Calculated properties

Calculations on a (110)-oriented Al$_{2}$CuIr surface (Cmme) (slab thickness = 4.3 Å) with rev-vdW-DF2 yield a vacuum work function of 4.92 eV. With PBEsol, we obtain for a (001) slab of lautite (AsCuS) (slab thickness = 8.1 Å) a vacuum work function of 4.92 eV. With PBE, we obtain for the (100) face of MgCuO2 (Pmn21, no. 31) (thickness t = 8.3 Å) a vacuum work function of 5.04 eV. Calculations on the (110) surface of TiNbRu2 (P4/mmm) (8.6 Å film) with PBE yield a vacuum work function of 4.54 eV. Calculations on a (010)-oriented HfN$_{3}$Zr$_{2}$ surface (Pmmn) (slab thickness = 4.6 Å) with r2SCAN yield a vacuum work function of 2.63 eV. Calculations on a (010)-oriented CrHTi surface (Amm2) (slab thickness = 8.0 Å) with PW91 (remark: doubtful) yield a vacuum work function of 3.09 eV. Calculations on P substituting for Se (P$_{Se}$) (next to 2 Mo and 1 W) in a sheet of MoS$_{4}$Se$_{2}$W$_{2}$ (1 out of 6) with LDA (remark: doubtful) yield a vacuum work function of 6.08 eV. Calculations on a (110)-oriented Al$_{2}$RhRu surface (P4/mmm) (slab thickness = 4.2 Å) with PBE yield a vacuum work function of 4.73 eV. Calculations on a (110) film of Sn (about 10 Å thick, with Si for the outermost Sn) with PBEsol yield a vacuum work function of 4.82 eV. Calculations on the (111) surface of antifluorite Be2B (Fm-3m) (13.2 Å film) with PBE yield a vacuum work function of 4.40 eV. With PBEsol, we obtain for a film with its surfaces parallel to the (11$\bar{2}$0) planes of AlCaSi (thickness ≈ 10 Å, indices referred to the ordered cell) a vacuum work function of 4.12 eV. With PBE, we obtain for a (100)-oriented Ir$_{4}$Pd surface (C2/m) (slab thickness = 11.9 Å) a vacuum work function of 5.33 eV. Calculations on a (11$\bar{2}$0)-oriented ordered PbS$_{0.5}$Se$_{0.5}$ surface (R$\bar{3}$m) (slab thickness = 6.4 Å) with HSE06 (remark: doubtful: the step to a band edge, which was taken from another method's bands, may not hold here) yield a vacuum work function of 4.44 eV. With HSE06, we obtain for the (001) surface of RuSbS (P21/c) (5.7 Å film) a vacuum work function of 4.82 eV. With PBE, we obtain for a free-standing 2D crystal of ordered TiS$_{0.5}$TeSe$_{0.5}$ a vacuum work function of 4.84 eV. With WC, we obtain for a film with its surfaces parallel to the (110) planes of MgN$_{2}$Ta (≈9-Å-thick layer, film plane {100} in the underlying cubic frame, outermost Mg exchanged for Zn) (remark: doubtful) a vacuum work function of 3.11 eV. Calculations on a (010)-oriented AsAuClLi surface (Pmmn) (slab thickness = 9.5 Å) with PBEsol yield a vacuum work function of 4.66 eV. Calculations on In substituting for Sn (In$_{Sn}$) in a sheet of AsSe$_{3}$Sn (1 out of 6) with PBEsol yield a vacuum work function of 4.74 eV. Calculations on a (100)-oriented ε-Cu$_{3}$Sb surface (Pmmn) (slab thickness = 4.3 Å) with PBE yield a vacuum work function of 4.33 eV. Calculations on a (0001)-oriented Ga$_{3}$Pt$_{2}$ surface (P$\bar{3}$m1) (slab thickness = 5.3 Å) with r2SCAN yield a vacuum work function of 4.69 eV. With PBEsol, we obtain for the (10-10) surface of PdNiSi (P-62m) (10.6 Å film) a vacuum work function of 4.82 eV. With PBE, we obtain for a (110)-oriented rocksalt MnO surface (slab thickness = 9.4 Å) (remark: not the ground state) a vacuum work function of 3.44 eV. With PBE, we obtain for a (110)-oriented Al$_{2}$NiRu surface (P4/mmm) (slab thickness = 8.4 Å) a vacuum work function of 4.79 eV. With PBE, we obtain for a (010)-oriented Mo$_{2}$NbTi surface (Imm2) (slab thickness = 8.9 Å) a vacuum work function of 4.41 eV. Calculations on a (010)-oriented ordered Hf$_{0.5}$Ti$_{0.5}$S$_{2}$ surface (Cmmm) (slab thickness = 12.6 Å) with PBEsol yield a vacuum work function of 6.11 eV. Calculations on a free-standing 2D crystal of PtS$_{3}$SeTa (Pm) (1 monolayer) with PBE+D3(BJ) (remark: doubtful) yield a vacuum work function of 4.95 eV. Calculations on a film with its surfaces parallel to the (100) planes of AgAu$_{5}$ (~14 Å thick ({111} of the parent cubic lattice)) with PBE yield a vacuum work function of 5.11 eV. Calculations on a film with its surfaces parallel to the (100) planes of MnP (approximately 8 Å thick, with B on the outermost P sites) with PBE yield a vacuum work function of 4.77 eV. With PW91, we obtain for a (11$\bar{2}$0)-oriented CSi$_{3}$ surface (P3m1) (slab thickness = 5.1 Å) a vacuum work function of 5.22 eV. With LDA, we obtain for a (11$\bar{2}$0)-oriented AgAl surface (P$\bar{6}$m2) (slab thickness = 7.4 Å) a vacuum work function of 4.44 eV. Calculations on a (11$\bar{2}$0)-oriented ordered Zr$_{0.5}$Ti$_{0.5}$N surface (R$\bar{3}$m) (slab thickness = 4.7 Å) with PBEsol yield a vacuum work function of 3.10 eV. Calculations on a (001)-oriented Al$_{2}$CuMg surface (Cmcm) (slab thickness = 14.1 Å) with PBEsol yield a vacuum work function of 4.30 eV.